formula	symmetry	functional	remark	enthalpy of mixing ΔH_mix from the P-3m1 end members LaScPt₂Ge₂ and PrScPt₂Ge₂ [meV per atom]
LaPrSc2Pt4Ge4	C2/m	SOGGA11	doubtful: it includes the strain energy of another functional's geometry	-0.049